DFT results

When TiSi₂ (titanium silicide) [Fddd, No. 70] (C54 cell with b < a < c, fully relaxed shear deformation in the (001)[100] slip system) is calculated with DFT (r2SCAN), the volume change (at 21% shear strain) is 0.1 %, the volume change (at 24.5% shear strain) is 0.4 %, the volume change (at 26.2% shear strain) is 0.6 % and the volume change (at 28% shear strain) is 0.8 %. We ran r²SCAN+rVV10 on HfO₂:Si (6.25 cat%) in the monoclinic P21/c phase (in-plane cell vectors of the polar phase's (001) plane scaled by -3% biaxial strain, own orientation of lowest energy, one special quasi-random Hf₃₀Si₂O₆₄ cell) and found that its effective coordination number of Si is 5.5, its mean bond length of Si is 1.813 Å, its effective coordination number of Hf is 6.4, its mean bond length of Hf is 2.097 Å, its effective coordination number of O is 3.2 and its mean bond length of O is 2.067 Å. When the gas-phase dissociative electron attachment e⁻ + YCl2(OiPr) → YCl2⁻ + OiPr is calculated with B2GP-PLYP-D3(BJ)//ωB97X-D3(BJ) (remark: not checked against measurements), the thermochemical threshold energy at 0 K is 3.62 eV. We ran HISS on F interstitial in amorphous In-Ga-Zn-O (In:Ga:Zn = 2:1:3) (site of a threefold-coordinated fluoride anion at charge -1, F bound to Zn at 1.95 and 1.96 Å and In at 2.60 Å, EF at the bottom of the conduction band, ½F₂ reference) (remark: a learned potential made the glass; not checked against measurements; one site in one model) and found that its formation energy (charge -1) is -3.65 eV. We ran DD-PBE0 on N on O's site in amorphous InGaZnO4 (cooled at 3 K/ps) (at an O site originally bonded to Ga at 1.87 Å, Zn at 2.06 Å, In at 2.12 Å) (remark: a learned potential made the glass; not checked against measurements, and a related check on crystals missed; a single hole may be bound too weakly; one site in one model) and found that its transition level below conduction band (+1/0) is 1.36 eV, its transition level below conduction band (0/-1) is 1.59 eV, its transition level above valence band (+1/0) is 2.06 eV and its transition level above valence band (0/-1) is 1.83 eV. We ran RPBE ΔSCF on r²SCAN+rVV10 geometries on a Si atom (bonded to 3 H and N) of intact adsorbed SiH3(NMe2) on Ru(0001)-(2×2) with 0.25 ML of O in hcp sites (coverage 0.99 × 10¹⁴ cm⁻²) (remark: not checked against measurements; at best metastable, as a reacted form is lower) and found that its core-level Si 2p3/2 binding-energy shift (relative to Si bonded to 3 H and N in gaseous SiH3(NMe2), after adding the adsorbate-free surface's work function) is -0.83 eV. When 7-layer MoSe₂ with AbA BcB CaC AbA BcB CaC AbA stacking (bottom-up stacking notation, uppercase anions) is calculated with DFT-LDA (remark: not checked against measurements; the LDA lacks long-range dispersion), the interlayer binding energy (per interface) is 12.83 meV/Å². When the reaction Ru(EtCp)2 → C14H17Ru* + H* (by C-H scission; Ru(EtCp)2 = bis(ethylcyclopentadienyl)ruthenium) at a full inhibitor layer of trichloro(propyl)silane (bound by Si(nPr)Cl3 → SiC3H7Cl2* + Cl*; 2.0 per nm²) on clean Cu(111) (1.48 nm² surface unit cell) is calculated with r²SCAN+rVV10 (remark: an unconfirmed saddle; the inhibitors move aside, over an unknown barrier), the reacting C-H distance at the transition state is 1.76 Å, the reacting H-Cu distance at the transition state is 1.57 Å and the reacting C-Cu distance at the transition state is 2.14 Å. When the initial uptake of HfCl4 after the inhibitor acetylacetone (enol) (100 Pa; a full layer wherever it stays) on bare tungsten(110) versus amorphous SiO₂, OH coverage 4.1 nm⁻² (precursor pressure of 10 Pa) is calculated with transition-state theory on optB88-vdW//r²SCAN+rVV10 (no better than guessing on published processes) (remark: r2SCAN+rVV10 missed its lab check on sticking probabilities; first steps on ideal surfaces, not a film's selectivity; one patch of a glass that a learned potential made; the limits are for a further step that takes 1 s or no time; the slab has a lower form; this approach missed its lab check on selectivity; uptake on W(110) is rough), the lower limit of log10 of the uptake rate on W(110) over that on SiO2 (150 °C) is -16.9, the lower limit of log10 of the uptake rate on W(110) over that on SiO2 (250 °C) is -17.1, the lower limit of log10 of the uptake rate on W(110) over that on SiO2 (350 °C) is -17.2, the upper limit of log10 of the uptake rate on W(110) over that on SiO2 (150 °C) is -9.0, the upper limit of log10 of the uptake rate on W(110) over that on SiO2 (250 °C) is -8.2 and the upper limit of log10 of the uptake rate on W(110) over that on SiO2 (350 °C) is -7.6. When an intermediate complex in the ligand exchange TiI₄ + Al(CH₃)₂Cl → TiClI₃ + Al(CH₃)₂I in the gas phase (singlet, both breaking and forming bonds present) is calculated with ωB97M-V//ωB97X-D3(BJ) (remark: not checked against measurements), the enthalpy at 298 K relative to the separated reactants is -40.8 kJ/mol. When a free-standing wire, 0.58 nm across and running along [0001], of Co [P6₃/mmc, No. 194] (10-atom repeat unit, axial transport at 300 K) is calculated with r²SCAN on rescaled PBEsol geometries (remark: not checked against measurements; a lower magnetic state may have been missed; another spin state competes), the ballistic conductance is 4.42 G₀, the ballistic conductance per cross-sectional area is 1.29 ×10¹⁵ S/m², the ratio to the bulk's ballistic conductance per area is 0.944, the ratio to the bulk's conductivity (at the same constant relaxation time) is 1.28 and the share of the ballistic conductance in the majority spin channel is 57 %. When the reaction Br* + H* → HBr(g) (recombinative desorption) at the two atoms of one dimer (Si-Br and Si-H) on otherwise Cl-covered Si(001)-2×1 (2.36 nm² cell) is calculated with r²SCAN+rVV10 (remark: the saddle may be that of another motion), the change in the cell's outward dipole (at the transition state, from the surface before the step) is 0.32 e Å, the Hirshfeld charge of the reacting H atom (at the transition state) is 0.11 e and the Hirshfeld charge of the reacting Br atom (at the transition state) is 0.15 e.